Task: estimate the ωB97X-D3(BJ) result for the formation of NiH(acac) and AlH₂(acac) from Ni(acac)2 and AlH₃ by gas-phase ligand exchange (acac: acetylacetonate) (remark: a ground state's spin is unsure).
Answer: first reactant's reacting Ni–O bond length 1.93 angstrom, MBO of the reacting Ni–O bond in reactant 1 1.03 and Hirshfeld atomic charge on nickel in reactant 1 0.42 e

Task: estimate the PBE0-D3(BJ) result for gaseous NiO.
Answer: Ni-O bond length (central atom to ligand) 1.597 angstrom, IAO partial charge of the central Ni atom 0.70 e and QTAIM charge on the central Ni atom 0.69 e

Task: estimate the ωB97X-D3(BJ) result for gaseous Ni(dmamp)2⁻ (doublet, anion of: bis(1-dimethylamino-2-methyl-2-propoxo)nickel).
Answer: Ni–O interatomic distance (central atom to ligand) 2.019 angstrom, Ni–N interatomic distance (central atom to ligand) 2.140 angstrom, angle between two Ni–N bonds 180 °, smallest ∠(N–Ni–O) 85 °, θ_max(N–Ni–O) 95 ° and angle between two Ni–O bonds 179 °

Task: estimate the ωB97X-D3(BJ) result for gaseous Ni(OAc) (name: (acetato)nickel).
Answer: Ni–O interatomic distance (central atom to ligand) 2.006 angstrom and angle between two Ni–O bonds 66 °

Task: estimate the ωB97X-D3(BJ) result for an intermediate of the gas-phase ligand exchange Ni(acac)2 + BH3 → NiH(acac) + BH2OC(CH3)(CHC(CH3)(O)) (triplet, with both the old and the new bonds; acac: acetylacetonate).
Answer: interatomic distance R(Ni-O) for the bond cleaved during the reaction 1.97 angstrom, Mayer bond order of the Ni–O bond broken in the reaction 0.69, interatomic distance R(B-H) for the bond cleaved during the reaction 1.27 angstrom, Mayer bond order of the B–H bond broken in the reaction 0.77, r_Ni–H (bond formed during the reaction) 1.95 angstrom and Ni-H MBO (bond formed on reaction) 0.24

Q: What does ωB97X-D3(BJ) give for gaseous Ni(dmamp)2⁺ (doublet, cation of: bis(1-dimethylamino-2-methyl-2-propoxo)nickel)?
A: The Ni–O interatomic distance (central atom to ligand) is 1.740 angstrom, the Ni–N interatomic distance (central atom to ligand) is 1.939 angstrom, the angle between two Ni–N bonds is 178 °, the smallest ∠(N–Ni–O) is 89 °, the θ_max(N–Ni–O) is 91 ° and the angle between two Ni–O bonds is 175 °.

Q: What does ωB97X-D3(BJ) give for gaseous Ni(OH)(Me-amd) (name: (N,N'-dimethylacetamidinato)(hydroxo)nickel)?
A: The nickel–oxygen distance is 1.770 angstrom, the shortest distance from the central nickel atom to a ligand nitrogen atom is 1.913 angstrom, the longest Ni(center)–N(ligand) distance is 2.074 angstrom, the angle between two Ni–N bonds is 67 °, the smallest ∠(N–Ni–O) is 122 ° and the θ_max(N–Ni–O) is 171 °.

Q: What does ωB97X-D3(BJ) give for the gas-phase protolysis Ni(CH2CHCH2)2 + CH3OH → Ni(CH2CHCH2)(CH3O) + CH3CHCH2?
A: The Ni-O bond length in the first product (bond formed by the reaction) is 1.74 angstrom, the Ni-O Mayer BO (bond formed, product 1) is 0.88, the first product's Hirshfeld charge on nickel is 0.21 e, the length of the new hydrogen–carbon bond in the second reaction product is 1.10 angstrom and the MBO(H–C) for the new bond in the second product is 0.96.

Task: estimate the ωB97X-D3(BJ) result for the reactant complex of the gas-phase silylation Ni(acac)2 + Si2H6 → Ni(SiH3)(acac) + SiH3OC(CH3)(CHC(CH3)(O)) (triplet; acac: acetylacetonate).
Answer: interatomic distance R(Ni-O) for the bond cleaved during the reaction 1.94 angstrom, Mayer bond order of the Ni–O bond broken in the reaction 1.00, interatomic distance for the Si–Si bond that undergoes cleavage 2.32 angstrom, Mayer bond order of the breaking Si–Si bond 0.93, r_Ni–Si (bond formed during the reaction) 3.07 angstrom and Ni-Si MBO (bond formed on reaction) 0.12

Q: What does ωB97X-V give for the transition state of the gas-phase silylation Ni(acac)2 + SiH4 → Ni(SiH3)(acac) + Hacac (triplet path; Hacac: acetylacetone (enol), acac: acetylacetonate)?
A: The r_Ni–O (breaking bond) is 2.00 angstrom, the Mayer bond order for the Ni-O bond being cleaved is 0.64, the r_H–Si (breaking bond) is 1.95 angstrom, the Mayer bond order for the H-Si bond being cleaved is 0.34, the d(Ni–Si) of the forming bond is 2.50 angstrom and the Mayer bond order of the developing nickel–silicon bond is 0.61.

Task: estimate the ωB97X-D3(BJ) result for gaseous Ni(OMe) (name: methoxonickel).
Answer: nickel–oxygen distance 1.761 angstrom

Q: What does ωB97X-D3(BJ) give for the reaction of NiCl₂ with CH₃OH to form Ni(CH₃O)Cl and HCl in the gas phase?
A: The Ni-O bond length in the first product (bond formed by the reaction) is 1.70 angstrom, the Ni-O Mayer BO (bond formed, product 1) is 1.08, the first product's Hirshfeld charge on nickel is 0.40 e, the length of the new hydrogen–chlorine bond in the second reaction product is 1.28 angstrom and the MBO(H–Cl) for the new bond in the second product is 0.99.

Task: estimate the ωB97X-D3(BJ) result for gaseous NiOBr⁻ (triplet, anion of: bromooxonickel).
Answer: nickel–oxygen distance 1.645 angstrom, nickel–bromine distance 2.313 angstrom and angle between the Ni–Br and Ni–O bonds 180 °

Q: What does ωB97X-D3(BJ) give for gaseous NiOI⁺ (singlet, rearranged, cation of: iodooxonickel) (remark: lacks the spin-orbit correction)?
A: The nickel–oxygen distance is 1.761 angstrom, the nickel–iodine distance is 2.532 angstrom and the angle between the Ni–I and Ni–O bonds is 50 °.